Th₃N₄(0001) [R3̄m] grown on SrIn₂O₄(001) [Pnma] was studied in r²SCAN+rVV10 with HSE06 band edges, where its valence band step from SrIn₂O₄ to Th₃N₄ equals 2.96 eV and its conduction band step from SrIn₂O₄ to Th₃N₄ equals 1.71 eV.

Within r²SCAN with hybrid band edges, a-Ge₀.₅Hf₀.₅O₁.₄₅N₀.₃₆/GaN (remark: a learned potential made the glass; this method failed a lab check: barrier for electrons) is found to have a conduction band offset (barrier for electrons) of 1.404 eV.

a GaSe/HfSeS van der Waals heterostructure was studied in r²SCAN+rVV10 with HSE06 band edges (remark: this method failed a lab check: barrier for holes), where its valence band step from GaSe to HfSeS equals 0.207 eV.

Al₀.₈₇₅In₀.₁₂₅As/Ga₀.₅₆₂₅In₀.₄₃₇₅As grown on GaAs(001) was studied in HSE06 + spin-orbit coupling, where its conduction band step from Al0.875In0.125As to Ga0.5625In0.4375As equals -0.506 eV, its valence band step from Ga0.5625In0.4375As to Al0.875In0.125As equals -0.578 eV, its calculated E_g(Al0.875In0.125As) equals 1.869 eV and its calculated E_g(Ga0.5625In0.4375As) equals 0.784 eV.

TbPO₄(100) [I4₁/amd] covered by NbAu₂(101̄0) [P6/mmm] was studied in r²SCAN+rVV10 (remark: this method failed a lab check: work of separation), where its interface separation energy equals 1.55 J m-2.

Pnma PtSi(101) on C2/c VS4(11-1) was studied in r²SCAN+rVV10 (remark: this method failed a lab check: work of separation), where its interface separation energy equals 0.66 J m-2.

the W(110)–1L α-In₂Se₃ (tetrahedral In down) interface was studied in r²SCAN+rVV10 (remark: the sheet didn't stay whole), where its rigid work of separation equals 5.003 J m-2, its vertical separation d_z at the interface equals 2.003 Å, its work function Φ of the contact equals 4.988 eV and its sheet-induced vacuum level shift equals 0.500 eV.

Within r²SCAN with HSE06 band edges, the ScNi/InAlAs₂(110) interface (remark: this method failed its lab check) is found to have an electron injection barrier of 0.15 eV and a hole injection barrier of 1.21 eV.

Within r²SCAN+rVV10, Si₃Ge(110) [P4̄m2] [diamond structure (100)] covered by TaS₂(0001) [P6₃/mmc] is found to have a smallest cross-interface atomic separation of 2.14 Å and an interface dipole (ID) of 1.61 eV.

Zr₃Si(110) [P4₂/n] covered by MgAg(110) [Pm3̄m] was studied in r²SCAN+rVV10, where its interface separation energy equals 2.69 J m-2, its smallest cross-interface atomic separation equals 2.85 Å and its contact potential difference equals 0.40 eV.

SrSb₂O₆(101̄2) [P3̄1m] grown on MgS(100) [Fm3̄m] was studied in r²SCAN+rVV10 with HSE06 band edges, where its valence band step from MgS to SrSb₂O₆ equals -2.60 eV and its conduction band step from MgS to SrSb₂O₆ equals -1.57 eV.

Within r²SCAN with HSE06 band edges, the HfMo₂/GaN(101̄0) interface (remark: this method failed its lab check) is found to have an electron injection barrier of 0.75 eV and a hole injection barrier of 2.41 eV.

P-6m2 WN(0001) on Fm-3m CoSi2(111) was studied in r²SCAN+rVV10, where its interface separation energy equals 4.92 J m-2, its smallest cross-interface atomic separation equals 2.43 Å and its contact potential difference equals 0.07 eV.

Within r²SCAN+rVV10, Fe(100) [Im3̄m] covered by LaOF(001) [P4/nmm] (remark: this method missed its lab check) is found to have a bulk static ε_r of the film material along the surface normal of 10.7 and a bulk ε_∞ of the film material along the surface normal of 3.15.

Within r²SCAN, the Zr₃Pt–a-SiO₂ interface (remark: a learned potential made the glass) is found to have an EWF of 3.677 eV, an electrode work function (WF) after interface cleavage of 3.295 eV and an unrelaxed work of adhesion of 2.985 J m-2.

Within r²SCAN+rVV10, TaBO₄(110) [I4₁/amd] covered by InSe(0001) [R3m] is found to have an interface separation energy of 0.21 J m-2, a smallest cross-interface atomic separation of 3.20 Å and an interface dipole (ID) of 0.12 eV.